Calculations on CdSb2F8 in C2/m with DFT-HSE06 yield a least vertical distance from the electrons' band to the next, near its edge, in HSE06, up to 5 eV of 1.04 eV. With DFT-HSE06, we obtain for alpha-ZnP2 in P43212 a least vertical distance from the electrons' band to the next, near its edge, in HSE06, up to 5 eV of 0.08 eV. Calculations on kawazulite (Bi2Te2Se) with DFT-HSE06 yield a least vertical distance from the electrons' band to the next, near its edge, in HSE06, up to 5 eV of 0.73 eV and a mean electron mass within the layers in HSE06 of 0.159 mₑ. Calculations on stannite CuZn2GaSe4 in I-42m with DFT-HSE06 yield a least vertical distance from the electrons' band to the next, near its edge, in HSE06, up to 5 eV of 1.36 eV. With DFT-HSE06, we obtain for SrGa2Te4 in Cccm a least vertical distance from the electrons' band to the next, near its edge, in HSE06, up to 5 eV of 1.35 eV. With DFT-HSE06, we obtain for Au2GeO3 in P212121 (carriers: electrons) a least vertical distance from the electrons' band to the next, near its edge, in HSE06, up to 5 eV of 0.01 eV. Calculations on GaGeSe in R-3m with DFT-HSE06 yield a least vertical distance from the electrons' band to the next, near its edge, in HSE06, up to 5 eV of 1.02 eV. With DFT-HSE06, we obtain for Tl2SnAs2Se6 in P-3 a least vertical distance from the electrons' band to the next, near its edge, in HSE06, up to 5 eV of 1.15 eV and a mean mass of the heavier carrier in HSE06 of 0.747 mₑ. With DFT-HSE06, we obtain for open-framework Si (Si24) in Cmcm a least vertical distance from the electrons' band to the next, near its edge, in HSE06, up to 5 eV of 0.00 eV. Calculations on ZnGa4As4S in R3m (carriers: electrons) with DFT-HSE06 yield a least vertical distance from the electrons' band to the next, near its edge, in HSE06, up to 5 eV of 0.14 eV. Calculations on AgBiP2Se6 in R-3 (carriers: electrons) with DFT-HSE06 yield a least vertical distance from the electrons' band to the next, near its edge, in HSE06, up to 5 eV of 0.14 eV. With DFT-HSE06, we obtain for SrWN3 in P1 a least vertical distance from the electrons' band to the next, near its edge, in HSE06, up to 5 eV of 1.32 eV. Calculations on Tl2BeGeTe4 in I-42m with DFT-HSE06 yield a least vertical distance from the electrons' band to the next, near its edge, in HSE06, up to 5 eV of 0.58 eV. With DFT-HSE06, we obtain for InSnBr3 in R3c a least vertical distance from the electrons' band to the next, near its edge, in HSE06, up to 5 eV of 0.10 eV. With DFT-HSE06, we obtain for antifluorite Mg2Ge in Fm-3m a least vertical distance from the electrons' band to the next, near its edge, in HSE06, up to 5 eV of 0.51 eV. Calculations on BaSiTeO6 in P312 with DFT-HSE06 yield a least vertical distance from the electrons' band to the next, near its edge, in HSE06, up to 5 eV of 2.51 eV. Calculations on Sr3Ga2N4 in Pnna (carriers: electrons) with DFT-HSE06 yield a least vertical distance from the electrons' band to the next, near its edge, in HSE06, up to 5 eV of 1.20 eV.